DFT results

ordered W0.5Mo0.5Te2, sheet / DFT (LDA) (remark: doubtful: it includes the strain energy of another functional's geometry) / E_form -0.12 eV atom⁻¹
Ta2C, (10-10) film, thickness ~8 Å, Nb replacing the outermost Ta atoms / DFT-PBEsol / density of states within about 0.2 eV of the Fermi energy 0.791 states/eV per atom
TiGeSi (space group C2/c), (001) slab, 4.4 Å slab / DFT-PBE / surface formation energy 1.52 J/m^2
Mg2SnSiN4 (space group I-4), neutral Sn-on-Si antisite, 32-atom cell / HSE06@PBE / calculated maximum bandgap in the neighbourhood of the Fermi energy 3.265 eV / calculated ε(lowest unoccupied) − ε(highest occupied) 3.265 eV
Hf4SnGeSi2O16 (space group P-4m2) / DFT-PBEsol / calculated maximum bandgap in the neighbourhood of the Fermi energy 3.460 eV / calculated ε(lowest unoccupied) − ε(highest occupied) 3.460 eV
AlGaNAs (space group P3m1), neutral antisite As on the Ga sublattice, cell size N_atoms = 36 / DFT-PBEsol / maximum host-atom displacement 0.430 Å
ordered TaSe1.5Te0.5 (space group P3m1) / PBE+D3(BJ) / lattice constant a 3.486 Å / unit cell dimension c 25.05 Å
Ti2PbCaO6 (space group Pmm2), neutral O-site vacancy (site 1 of 4), 30-site supercell, all Δμ = 0 relative to the elemental phases / DFT-PBEsol / E_form 5.58 eV